Crystal  Space group  Theory  Remark  Mean electron effective mass [m_e]
ordered Sc0.4Ga0.4Al0.2N  R3m  DFT-r2SCAN  -  0.52
ordered AlP0.2As0.2Sb0.6  R3m  DFT-r2SCAN  -  0.17
Cs2TiCl4Br2  C2/m  vdW-DF2  doubtful  3.35
MgPb4Se5  C2/m  DFT-r2SCAN  -  0.22
Ga3AlPSb3  Pmm2  mTASK  -  0.16
BaAl2Po4  I422  DFT-r2SCAN  -  0.28
LaBrI2  P21/m  DFT-r2SCAN  doubtful  4.26
Li3Ag2AuF6  C2/m  DFT-PBEsol  -  1.15
CoNiVSi3  I212121  DFT-HSE06  -  0.84
CsRb2TlCl4  P2/m  DFT-r2SCAN  -  0.70
CaAl2SiGeO8  P3  SCAN+rVV10  -  0.47
Ba2BN2H  R-3m  HLE17  -  1.22
K2PdH6  Fm-3m  DFT-PBEsol  -  0.58
MgPb3S2Se2  R3m  HSEsol  -  0.24
Rb2K2CdP2  R-3m  TASK  -  0.41
YMoN3  Ama2  DFT-r2SCAN  doubtful  0.69
Ca3PIBr2  P4/mmm  DFT-r2SCAN  -  0.38
GaB4As4Sb  Imm2  optPBE-vdW  -  0.34
Sr2Ca4TeSe2S3  C2  mTASK  doubtful  0.42
AuGaS2  R-3m  DFT-r2SCAN  -  0.27
ordered Cs0.25Rb0.75AsH  P1  TASK  -  0.72
ZrSn2N4  R3m  AK13  -  0.20
CsNaS  P63/mmc  DFT (LDA)  -  0.28
CsRb2Br3  P-3m1  DFT-r2SCAN  -  0.39